compound & case & functional & remark & result \\
\hline
(110)-oriented silicon with hydrogen surface termination outside the reaction site & those unreacted Si-H bonds that were held in place (9 per cell) around the step Si2H6(g) → Si2H5* + H* (at two bonded surface atoms (bare Si and bare Ge)), A_cell = 1.3 nm² & finite-field PBEsol & not checked against measurements; each bond is taken as a local mode & total IR intensity of their stretching modes before the reaction step (electric field normal to the surface) 64 km/mol \\
hydroxylated monoclinic HfO2(-111), with 2.3 terminal OH and 2.3 bridging OH per nm² & those unreacted O-H bonds that were held in place (2 per cell) around the step O-H* + TiCl4 → O-TiCl3* + HCl, 1.3 nm² cell & finite-field PBEsol & not checked against measurements; the product may have lower forms; each bond is taken as a local mode & total IR int. of their str. modes (after step, out-of-plane E-field) 21 km/mol \\
AlN(101̄0) fully covered with Al–OH and N–H groups (one adsorbate per top-layer Al or N) & those unreacted O-H bonds that were held in place (3 per cell) around the step O-H* + Hf(NMe2)4 → O-Hf(NMe2)3* + HNMe2, A_cell = 0.9 nm² & finite-field PBEsol & not checked against measurements; each bond is taken as a local mode & total IR intensity of their stretching modes before the reaction step (electric field normal to the surface) 31 km/mol \\
α-cristobalite SiO2(101) with 4.9 single silanols per nm² & those unreacted O-H bonds that were held in place (4 per cell) around the step Ru(chd)(CO)3 → Ru(chd)(CO)2* + CO (chd = 1,3-cyclohexadiene), 1.6 nm² cell & finite-field PBEsol & not checked against measurements; the product may have lower forms; each bond is taken as a local mode & total IR int. of their str. modes (after step, out-of-plane E-field) 26 km/mol \\